Simulation summary

tetragonal (P42/nmc) Hf0.5Zr0.5O2 co-doped with 6.25 at.% Sc and 3.12 at.% W (cation basis), zero pressure, one Zr15Hf14Sc2WO64 SQS by r2SCAN+rVV10 -> mean Born effective charge of Sc 4.04 e, mean Born effective charge of Hf 5.34 e, mean Born effective charge of Zr 5.41 e, mean Born effective charge of W 6.26 e, mean Born effective charge of O -2.66 e
α-cristobalite SiO2(101) with 4.9 single silanols per nm², reaction Hf-O-H* + SiMe3(NMe2) → Hf-O-SiMe3* + HNMe2 (next cycle's ligand exchange; following O-H* + HfCl4 → O-HfCl3* + HCl and then O-HfCl3* + H2O → O-HfCl2(OH)* + HCl and then O-HfCl2(OH)* + H2O → O-HfCl(OH)2* + HCl and then O-HfCl(OH)2* + H2O → O-Hf(OH)3* + HCl; the grafted Hf is bonded to one O and one OH of the surface), 1.63 nm² cell by HSE06-D3(BJ)//r2SCAN+rVV10 (remark: r2SCAN+rVV10 missed its lab check on barriers; the barrier may be largely the molecule's release from another site) -> activation barrier (from the adsorbed state) 0.63 eV, transition-state energy (relative to the separated reactants) -0.26 eV, reverse barrier (from the adsorbed products) 1.11 eV, overall barrier (largest rise from any state to a later one, desorption included) 0.63 eV
gaseous ReO3Me⁺, doublet, rearranged, cation of: methyltrioxorhenium by ωB97X-D3(BJ) -> Hirshfeld charge on the Re atom 1.12 e, Hirshfeld charge on each O atom -0.15 e, Hirshfeld spin population on the Re atom 0.91, lowest Hirshfeld spin population on one O atom 0.02, highest Hirshfeld spin population on one O atom 0.04
tungstenite (tungsten disulfide) (P63/mmc, no. 194), substitutional Ti impurity at the W site, Δμ_i = 0 for all elements, relative to the elemental phases by rev-vdW-DF2 with HSE06 band edges (remark: not checked against measurements) -> formation energy with Fermi level in mid gap -1.19 eV, most stable charge with Fermi level in mid gap -2 e
Al(CH3)I2(a) → AlI2(a) + CH3(a) on the copper (111) surface by optB88-vdW//rev-vdW-DF2 (remark: this method puts whole depositions too far uphill) -> reaction energy (each species adsorbed separately) 1.07 eV
gas-phase reaction Ir(iPr-amd)(C2H4)2 → Ir(iPr-amd)(C2H4) + C2H4, iPr-amd: N,N'-diisopropylacetamidinato by r2SCAN-D4//PBE0-D3(BJ) (remark: not checked against measurements) -> bond dissociation enthalpy at 298 K 208.6 kJ/mol
the gas-phase dissociation TiOF → TiF + O by r2SCAN-D4//ωB97X-D3(BJ) (remark: not checked against measurements; an electronic state is unsure) -> bond dissociation energy at 0 K 6.93 eV
ethylcyclopentadienyl (EtCp) adlayer on Mo(110), 1.75 nm² of surface per periodic cell by rev-vdW-DF2 (remark: not checked against measurements) -> mean formation energy per adsorbate (0.6 per nm², against CH4(g) and H2(g)) 4.44 eV, mean formation energy per adsorbate (1.1 per nm², against CH4(g) and H2(g)) 4.44 eV, mean formation energy per adsorbate (1.7 per nm², against CH4(g) and H2(g)) 4.49 eV, mean formation energy per adsorbate (2.3 per nm², against CH4(g) and H2(g)) 4.57 eV, mean formation energy per adsorbate (2.9 per nm², against CH4(g) and H2(g)) 4.74 eV, mean formation energy per adsorbate (3.4 per nm², against CH4(g) and H2(g)) 5.15 eV
HZO (Pc, no. 7), substitutional Si impurity at the Hf site next to a missing O atom, polar orthorhombic phase, Hf and Zr in alternate (001) planes, charge +2, on the O site with 2 Hf at 2.04 to 2.14 Å and 1 Zr at 2.17 Å, atom: O with 1 Si at 1.68 Å, 2 Zr at 2.24 to 2.74 Å and 1 Hf at 2.77 Å, 1.7 Å from the defect by r2SCAN -> Bader charge of O (ground state) -1.53 e, change in the Bader charge of O (from the perfect crystal) -0.19 e
amorphous HfO2 film surface with an areal OH density of 6.7/nm², reaction O-H* + Hf(MeCp)2Me(OMe) → O-Hf(MeCp)2Me* + MeOH (Hf(MeCp)2Me(OMe) = methoxo(methyl)bis(methylcyclopentadienyl)hafnium) at a full inhibitor layer of aniline (bound by aniline + OH* → C6H6N* + H2O; 4.2 per nm²), cell footprint 1.19 nm² by HSE06-D3(BJ)//r2SCAN+rVV10 (remark: not checked against measurements; a surface atom is drawn up, over an unknown barrier; from a constrained structure, not a true saddle; one patch of a glass that a learned potential made) -> transition-state energy (relative to the separated reactants) 2.98 eV, activation barrier (from the adsorbed state) 3.83 eV, shift of the transition-state energy by the inhibitor (inhibited less uninhibited surface, each at its best site) 3.83 eV
NH2/NH-terminated amorphous Si3N4 (4.3 NH2/nm², 4.3 NH/nm²), H2O adsorbed on a full inhibitor layer of acetylacetone (enol) (bound by Hacac + NH2* → C5H7O2* + NH3; 3.4 per nm²), cell footprint 1.16 nm² by optB88-vdW//r2SCAN+rVV10 (remark: r2SCAN+rVV10 missed its lab check on layers' densities and losses; one patch of a glass that a learned potential made; the slab has a lower form) -> molecular adsorption energy (negative if bound) -0.38 eV
amorphous indium-zinc oxide (5:1 In:Zn), O atom (bonded to 3 In and 1 Zn; 3.84 Å from the defect) at interstitial H (charge -1; as a hydroxyl; nearest metals Zn at 2.5 Å, In at 2.6 Å, In at 2.8 Å, In at 2.9 Å and In at 2.9 Å) by r2SCAN (remark: not checked against measurements; a learned potential made the glass; it may ionize in a larger cell; metals trap two of the electrons, and in HSE06 such forms are almost never as stable as charge +1; includes a lasting rearrangement of the glass; without the cell's charged background, about 0.2 eV higher per unit of positive charge; with the core hole its sign may differ) -> initial-state O 1s binding-energy shift (relative to its element's mean in the defect-free film) 0.19 eV, initial-state O 1s binding-energy shift (relative to the same atom without the defect) -0.08 eV